| formula | space group | system | method | remark | result | experiment |
|---|---|---|---|---|---|---|
| rutile TiO2 | P4_2/mnm | +2.4% biaxial strain in the (100) plane, other dimensions held | r2SCAN0 | - | theoretical smallest direct gap 4.288 eV | unstrained TiO2 (rutile, P42/mnm): smallest direct gap = 3.2 eV |
| MgZn2HgSe4 | Pmm2 | +1% biaxial strain in the (001) plane, other dimensions held | HSE06@PBE | - | theoretical smallest direct gap 1.472 eV | - |
| Na2HCl | R-3m | - | GW (G0W0 from PBE) | - | theoretical band gap 6.52 eV | - |
| NbCo2NiSi2 | Pmn2_1 | - | PBE | - | formation energy -0.53 eV per atom | - |
| L12 Pt3Al | - | +1.5% uniaxial strain along [110] | revPBE | - | theoretical band gap 0.00 eV | - |
| ordered W0.5Mo0.5C | Pmm2 | -1.6% uniaxial strain along [010] | PBEsol | - | density of states within about 0.2 eV of the Fermi level 0.180 states/eV per atom; mean Fermi velocity 5.294 10⁵ m/s; energy relative to the unstrained cell 5.314 meV/atom; uniaxial stress, positive in tension -10.08 GPa | - |
| Li3NbO8 | I-42m | - | MACE-MPA-0 (machine-learned potential) | - | formation energy -1.50 eV per atom | - |
| beta-Ge3N4 | P6_3/m | - | HSE06 | - | theoretical band gap 3.64 eV | - |
| In2AlP2Sb | P3m1 | - | revPBE+D3(BJ) | - | theoretical band gap 0.00 eV | - |
| Sc3BPb | Pm-3m | - | LDA | - | bulk modulus 89 GPa | - |
| ordered TlCl0.25Br0.75 | Cmmm | - | PET-MAD-S 1.6 (machine-learned potential) | - | bulk modulus 21 GPa | - |
| V2TaNbO8 | Imm2 | no spin | PBEsol | doubtful | energy relative to the ferromagnetic start 252.5 meV per V atom | - |
| hexagonal close-packed Ta | - | - | optB88-vdW | - | density of states within about 0.2 eV of the Fermi level 1.290 states/eV per atom; mean Fermi velocity 4.966 10⁵ m/s | - |
| Rb2HI | P4/mmm | at 1 GPa | PBEsol | - | volume 31.1 Å³ per atom | - |
| GaAl2NAs2 | P3m1 | - | PBE | - | density 4.206 g/cm³; mean distance to the nearest neighbour 2.197 Å; lattice constant a 3.759 Å; lattice constant c 9.279 Å; mean distance from the N site to its 4 nearest neighbours 2.140 Å | - |
| CsCl-type LaZn | Pm-3m | -2% biaxial strain in the (111) plane | LDA | - | lowest optical phonon at the zone centre (negative if imaginary) 110.9 cm⁻¹ | - |